Simulation summary

According to N12, ordered Zr₀.₅Ti₀.₅AsTe₀.₂₅Se₀.₇₅ (C2) (remark: doubtful: it includes the strain energy of another functional's geometry) has a formation energy referenced to the Imm2 phases of ZrTiAs₂Te₂ and ZrTiAs₂Se₂ of 14.24 meV/atom.